Crystal, System, Functional, Remark, "Base-10 logarithm of the reaction probability per incident gas molecule at 300 °C, if not blocked by the layer"
"bond-breaking step MoF6* → MoF5* + F* on hydrogen-precovered molybdenum (110), 5.3 H nm⁻²", surface cell area 1.12 nm², harmonic transition-state theory on r²SCAN+rVV10//rev-vdW-DF2, "the same calculation in rev-vdW-DF2 missed its lab check on clean surfaces' barriers; any barrier to entering the layer is left out; DFT didn't follow the whole path; the saddle is mainly another motion than the bond's breaking; may be too fast, as any rise to the separated fragments isn't counted; further bonds break past the saddle", 0.0
"bond-breaking step RuO2* → RuO* + O* on nitrogen-precovered ruthenium (0001), 5.9 N nm⁻²", surface cell area 1.02 nm², harmonic transition-state theory on optB88-vdW//rev-vdW-DF2, the same calculation in rev-vdW-DF2 missed its lab check on clean surfaces' barriers; any barrier to entering the layer is left out, 0.0